Calculations on the bond-breaking step that turns adsorbed CH3CHCH into adsorbed CH2CHCH plus hydrogen adatom on Co/Si-terminated CoSi2(110) with RPBE//rev-vdW-DF2 (remark: not checked against measurements) yield an energy change of the surface reaction, each species adsorbed on its own of 0.26 eV.
Calculations on Cu substituting for Si at the Σ5 (210)[001] symmetric tilt grain boundary in diamond-cubic Si (charge state q = 0, one solute per 0.99 nm² of boundary) with HSE06 (remark: not checked against measurements) yield a solute segregation energy to the lowest-energy site from a substitutional site in bulk Si (negative if bound) of -0.97 eV.
Calculations on Cu on Si's site in α-quartz SiO2 in P3221 (charge -2, spin 1/2, about C2 symmetry, nucleus: Si with 4 O at 1.56 to 1.65 Å, 3.12 Å from the atom with the most spin, mean of 2 alike) with DD-PBE0 on HSE06 geometries (remark: the isotropic part lacks core polarization) yield an isotropic part of the ²⁹Si hyperfine tensor of -2.85 MHz and a ²⁹Si anisotropic HFCC A_aniso (A∥ = A_iso + 2A_aniso) of -0.55 MHz.
Calculations on a cluster of 4 Ir atoms on TiN(111) where the next N layer is replaced in full by NH (most stable structure located, not reacted with the substrate) with RPBE (remark: the same calculation in r2SCAN+rVV10 missed its lab check; rests on an intact structure that is metastable against reacting with the surface; an idealized termination) yield a binding energy per atom relative to isolated adatoms (positive = bound) of 1.17 eV, an E_detach (one atom to an isolated adatom) of 2.05 eV, an excess energy per atom relative to the bulk metal of 3.00 eV, an Eb = (E_slab + n E_atom − E_cluster/slab)/n of 3.53 eV and an energy to split into supported clusters of 2 and 2 atoms of 2.17 eV.
Calculations on Ni_Al in α-Al2O3 in R-3c (defect charge of +1) with r2SCAN yield an avg. Bader charge (6 O sites, 1.9 Å from defect center) of -1.39 e, a Bader atomic charge at a single Al site (distance to defect centre: 2.6 Å) of 2.52 e, an avg. Bader charge (3 Al sites, 2.8 Å from defect center) of 2.52 e, an avg. Bader charge (3 O sites, 3.2 Å from defect center) of -1.68 e, an avg. Bader charge (2 Al sites, 3.3 Å from defect center) of 2.52 e and a Bader atomic charge at a single Al site (distance to defect centre: 3.5 Å) of 2.52 e.
With LDA, we obtain for Mg-Ti co-doped h-BN-like GaN (4.17% Mg, 4.17% Ti of cation sites), constrained to be planar (zero external stress, random alloy modelled by one Ga44Mg2Ti2N48 SQS) (remark: not checked against measurements) an energy relative to the wurtzite phase of 417.3 meV per formula unit.
Calculations on F_C in C in Fd-3m (defect charge +2, spin moment 1 μB, 1×10²⁰ defects per cm³, 300 K, BTE-RTA, phonon-electron scattering not included) with PBEsol (partly with r2SCAN force constants) + T-matrix and Boltzmann transport (remark: the same calculation in r2SCAN missed its lab check on dopants that give free carriers; leaves out scattering by the defect's spin or reorientation; from a small supercell, whose images affect the defect strongly; rough, as a distortion around the defect is nearly unstable; rough, as it relaxed to another structure than r2SCAN's; that move may be an artifact of one k-point) yield a cut-off frequency below which phonon modes account for 50% of the lattice heat conduction of 6.8 THz and a phonon MFP at 50% thermal conductivity accumulation of 650 nm.
With scalar-relativistic r2SCAN, we obtain for an isolated pair of neutral F and Ni atoms (lowest electronic state found, spin-unrestricted) a 2M_S at R = 0.4 Å of 1, a 2M_S at R = 0.45 Å of 1, a 2M_S at R = 0.5 Å of 1, a 2M_S at R = 0.6 Å of 1, a 2M_S at R = 0.7 Å of 1 and a 2M_S at R = 0.8 Å of 1.
Calculations on randomly placed C atoms on Si sites in TiSi2 in Fddd (11.9 per 100 lattice sites, or 18% of the Si sites) with LDA on PBEsol geometries (remark: the lattice partly rebuilt itself on relaxing) yield an electronic density of states at the Fermi energy, N(EF) of 0.43 states/(eV atom).
Calculations on the Mg primary knock-on atom (PKA) in magnesium oxide MgO in Fm-3m (PKA coordinated by 6 O, 184-atom supercell, 0 K, recoil direction [-1 -0.15 0.14], 12° from the direction to a bonded neighbor, impact parameter 0.4 Å with the O atom 2.0 Å ahead, single trajectory, PKA energy 81 eV) with PBEsol on r2SCAN geometries (remark: not checked against measurements) yield a max. PE over trajectory frames (perfect lattice taken as zero) of 54.84 eV.
With r2SCAN+rVV10, we obtain for the band of the torsion of CH3 bonded to Si (one mode per cell) at the reacting site after the step O-H* + SiMe2(NMe2)2 → O-SiMe2(NMe2)* + HNMe2 on (-111) facet of monoclinic HfO2 hydroxylated to 2.3 terminal and 2.3 bridging OH sites per nm² (cell area 1.3 nm²) (remark: such values missed their lab check in r2SCAN+rVV10; the product may have lower forms; less sure, as it couples to atoms that were held) a harmonic frequency ω of 325 cm^-1.
With ωB97M-V//ωB97X-D3(BJ), we obtain for the reaction W(CO)3(N2)⁺(g) → W(CO)3⁺(g) + N2(g) (remark: not checked against measurements; far from the other functionals) a dissociation energy at 0 K of 1.11 eV.
With TASK, we obtain for an S vacancy in the near-interface region of amorphous HfO2 on a single MoS2 layer (1.5 Å into monolayer MoS2 from interface 2, site bonded to 3 Mo) (remark: one site in one model; a broken-symmetry spin state; the same calculation in HSE06 missed its lab check) an effective Hubbard correlation energy U of the defect at charge 0 of 1.27 eV and an effective Hubbard correlation energy U of the defect at charge -1 of 0.52 eV.
With r2SCAN+rVV10, we obtain for tin-doped wurtzite Zn0.67Mg0.33O (4.17% of the cation sites) with 4.17% compensating cation vacancies (zero external stress, random alloy modelled by one Zn28Mg16Sn2O48 SQS, no domain walls) a clamped-ion elastic stiffness constant c33 of 268 GPa.
With DD-RSH-CAM, we obtain for As_Mg in normal spinel Al2MgO4 (remark: the host's gap may be too wide) a transition level ε(+3/+1) measured from the VBM of 4.75 eV, a transition level ε(+3/+1) measured down from the CBM of 4.49 eV, a transition level ε(+1/0) measured from the VBM of 5.83 eV, a transition level ε(+1/0) measured down from the CBM of 3.40 eV, a transition level ε(0/-1) measured from the VBM of 6.89 eV and a transition level ε(0/-1) measured down from the CBM of 2.35 eV.
With r2SCAN+rVV10, we obtain for one W atom on free-standing pristine monolayer 1T-HfS2 (remark: not checked against measurements) a permeation barrier across the sheet, referenced to the landing site of 2.56 eV.
Calculations on the N_i–Si_Al pair in aluminum nitride AlN (charge 0, atom: Al with 5 N at 1.91 to 2.05 Å, 2.0 Å from the defect) with HSE06 ΔSCF on r2SCAN geometries (remark: such values missed their lab check, which had only other elements) yield an Al 2p binding energy shift with respect to the pristine bulk of 0.17 eV.
With LDA, we obtain for t-HfO2 (space group P42/nmc) with 6.25% La on cation sites, 1.56% compensating V_O and 3.12% uncompensated V_O, each per O site (zero external stress, random alloy modelled by one Hf30La2O61 SQS) (remark: the same calculation in r2SCAN+rVV10 missed its lab check; the tetragonal cell is distorted, and is tetragonal only on average) a mean static k value at fixed strain of 30.7, a smallest principal component of the clamped static dielectric tensor of 25.0, an intermediate principal static dielectric constant (strain-clamped) of 29.3 and a largest principal low-frequency dielectric constant, clamped (fixed strain) of 37.8.
With r2SCAN, we obtain for polar orthorhombic (Pca21) Hf0.5Zr0.5O2 with La on 6.25% of the cation sites and compensating vacancies on 1.56% of the O sites ((111) film at -3% biaxial strain, one quasi-random Hf15Zr15La2O63 cell, single domain, axis 1 the long one and 3 along the polarization as counted from fluorite) (remark: not checked against measurements) a piezoelectric coefficient e33 of -1.79 C/m², a piezoelectric coefficient e31 of -1.01 C/m², a piezoelectric coefficient e32 of -1.95 C/m², a piezoelectric coefficient e15 of 0.00 C/m² and a piezoelectric coefficient e24 of 0.83 C/m².
With r2SCAN, we obtain for an O atom (bonded to 1 In, 1 Ga and 1 Zn at 1.86 to 2.13 Å) in a-InGaZnO (In:Ga:Zn = 3:2:1) (no defects, quench #1) (remark: such values missed their lab check; a learned potential made the glass) a C_Q (e²qQ/h) of ¹⁷O of 5.07 MHz and an EFG asymmetry parameter η of 0.15.
Calculations on Cu on Ti's site in rutile TiO2 in P42/mnm (charge -1, spin 1, about D2h symmetry, nucleus: Ti with 6 O at 1.90 to 1.99 Å, 2.92 Å from the atom with the most spin, mean of 2 alike) with HSE06 yield a ∫(ρ↑ − ρ↓) dV over the atom's Voronoi cell of -0.008 electrons, an atomic s spin population ρs (PAW sphere) of -0.001 electrons and a d contribution to the site's PAW-sphere spin magnetisation of -0.009 electrons.
With r2SCAN, we obtain for Si-doped InP (F-43m, 3.1×10²⁰ cm⁻³, 1.56% of P sites substituted) (periodic dopant array, charge state q = 0, cell fixed to the undoped r2SCAN+rVV10 lattice, no SOC) (remark: the same calculation in HSE06 missed its lab check) a shift of the absorption onset to higher energy on adding as many holes to the rigid bands of the undoped host of 0.214 eV, a conductivity effective mass of the undoped host with the same number of holes in the rigid-band model of 0.496 m_e and a rigid-band unscreened plasma energy of the pristine host at equal hole density of 0.923 eV.
With r2SCAN+rVV10, we obtain for a shorted FeCAP made of (001)-oriented Pca21 HfO2 and W(110) electrodes (6 cation planes thick, bcc W strained to fit the film, abrupt single-domain model, polarization counted from cubic fluorite, planes counted from the interface that the polarization points away from) (remark: not checked against measurements) an out-of-plane polar cation–anion displacement in cation layer 2 of 0.30 Å, an out-of-plane polar cation–anion displacement in cation layer 3 of 0.31 Å, an out-of-plane polar cation–anion displacement in cation layer 4 of 0.32 Å and an out-of-plane polar cation–anion displacement in cation layer 5 of 0.32 Å.
With r2SCAN with a full core hole, we obtain for an O atom (neighbours Zn at 2.02 Å (which has 4 O), In at 2.13 Å (5 O), In at 2.14 Å (6 O), In at 2.27 Å (6 O)) in InGaZnO4 (amorphous) (pristine structure from quench run 2, 1 eV line broadening, absolute energy scale set by the measured peak of ZnO) (remark: not checked against measurements; a learned potential made the glass) a cross section at the 1st of 5 maxima in the O K-edge NEXAFS spectrum of 1.01 Mb, a σ_peak (O K-edge, 2nd of 5 peaks) of 0.83 Mb, a σ_abs at the 3rd of 5 O K-edge peaks of 0.97 Mb, an absolute height of the 4th of 5 oxygen K-edge XAS peaks of 0.41 Mb and an absolute height of the 5th of 5 oxygen K-edge XAS peaks of 0.35 Mb.
With r2SCAN-D4//ωB97X-D3(BJ), we obtain for the dissociation of RuOF4 into RuF4 and O in the gas phase (remark: not checked against measurements) a dissociation energy at 0 K of 3.79 eV.
Calculations on an O atom (bonded to 1 In, 1 Ga and 2 Zn; to 1 Ga and 2 Zn without the defect; 2.44 Å from the defect) at interstitial H (charge -1; as H on metal; nearest metals Ga at 1.6 Å, Ga at 2.4 Å, Zn at 2.4 Å, Zn at 2.9 Å and In at 3.2 Å) in a-InGaZnO (In:Ga:Zn = 5:1:6) with LAK on r2SCAN geometries (remark: such values missed their lab check; a learned potential made the glass; usually not the lowest form at this charge) yield a C_Q (e²qQ/h) of ¹⁷O of -3.23 MHz.
Calculations on the reaction CH3CH* → CH2CH* + H* on Rh(211) with harmonic transition-state theory on optB88-vdW//rev-vdW-DF2 (remark: the same calculation in rev-vdW-DF2 missed its lab check on barriers) yield a log10(kf/s⁻¹) at 200 °C of 8.9, a log10(kf/s⁻¹) at 300 °C of 9.5, a log10(kf/s⁻¹) at 400 °C of 10.0 and a log10(k_rev/s⁻¹) at 300 °C, per site at unit coverages of 7.5.
With r2SCAN-D4//ωB97X-D3(BJ), we obtain for the gas-phase dissociation GeOBr → GeBr + O (remark: not checked against measurements) a dissociation energy at 0 K of 4.32 eV.
Calculations on the gas-phase reaction WOF4(py) → WOF4 + pyridine (py: pyridine) with a collision-limit estimate on CCSD(T)//PBE0-D3(BJ) (remark: not checked against measurements) yield a log10 of an upper bound on the high-pressure rate constant in s⁻¹ at 200 °C of 5.3, a log10 of an upper bound on the high-pressure rate constant in s⁻¹ at 300 °C of 7.6 and a log10 of an upper bound on the high-pressure rate constant in s⁻¹ at 400 °C of 9.2.
Calculations on Al4Ca intermetallic in I4/mmm (crystal structure from r2SCAN) with PBEsol yield a ⟨vF⟩ of 8.00 ×10⁵ m/s.
With rev-vdW-DF2, we obtain for iPr-amd adsorbed on Ni-terminated δ-Ni2Si(100) (axes b < a < c) (iPr-amd: N,N'-diisopropylacetamidinate) a shortest interfacial N–Ni bond, adsorbate N to surface Ni of 1.94 Å, a shortest interfacial N–Si bond, adsorbate N to surface Si of 1.90 Å, a r_max(C–C), adsorbate-internal bonds of 1.53 Å and a maximum C–N bond distance in the adsorbate of 1.51 Å.
Calculations on a surface Ru atom (bonded to 9 Ru, and to Cl of the adsorbate; level with the adsorbate-free surface's top heavy atom; one of 4 alike) beside intact adsorbed MoCl5 on bare (0001)-oriented ruthenium surface (adsorbed at a surface density of 0.99 × 10¹⁴ per cm²) with r2SCAN+rVV10 yield a smallest bonded Ru–Ru distance of 2.57 Å, a largest bonded Ru–Ru distance of 2.75 Å and a ruthenium–chlorine bond distance to the adsorbate of 2.55 Å.